First-principles data

In the lab, ZrSe3 (P21/m) shows an optical gap of 1.2 eV (ZrSe3 type, optical absorption). QSGW with the vertex gives ZrSe3 (space group #11) a vertex-corrected QSGW band gap of 1.01 eV and a vertex-corrected QSGW direct band gap of 1.42 eV. QSGW with the vertex predicts that scheelite-type ZrGeO4 has a vertex-corrected QSGW band gap of 7.27 eV and a vertex-corrected QSGW direct band gap of 7.42 eV. QSGW with the vertex predicts that double perovskite Ba2InSbO6 has a vertex-corrected QSGW band gap of 4.09 eV and a vertex-corrected QSGW direct band gap of 4.09 eV. QSGW with the vertex gives MgHfO3 (space group R3c) a vertex-corrected QSGW band gap of 8.15 eV and a vertex-corrected QSGW direct band gap of 8.15 eV. QSGW with the vertex predicts that Cd2ZnTe2Se (space group #156) has a vertex-corrected QSGW band gap of 1.67 eV and a vertex-corrected QSGW direct band gap of 1.67 eV. QSGW with the vertex gives CaGeN2 (space group I-42d) a vertex-corrected QSGW band gap of 4.69 eV and a vertex-corrected QSGW direct band gap of 4.69 eV. QSGW with the vertex gives Ag2In2SeS3 (space group #5) a vertex-corrected QSGW band gap of 1.68 eV and a vertex-corrected QSGW direct band gap of 1.68 eV. QSGW with the vertex gives SrLa2O4 (space group #227) a vertex-corrected QSGW band gap of 6.69 eV and a vertex-corrected QSGW direct band gap of 6.69 eV. QSGW with the vertex gives wolframite InTaO4 (space group P2/c) a vertex-corrected QSGW band gap of 6.54 eV and a vertex-corrected QSGW direct band gap of 6.74 eV.